Computed values

formula & system & functional & electron affinity [eV] \\
\hline
CdGeI$_6$ & two-dimensional (2D) nanosheet, in-plane ε$_{xx}$ = ε$_{yy}$ = +1.6% & DFT (PBE) & 5.66 \\
BAs & sheet & hybrid DFT (HSE06) & 4.01 \\
MoSe$_2$ & two-dimensional (2D) nanosheet, in-plane ε$_{xx}$ = ε$_{yy}$ = -0.5% & HSE06@PBE & 3.40 \\
HfS2 & sheet & DFT (PBE) & 5.06 \\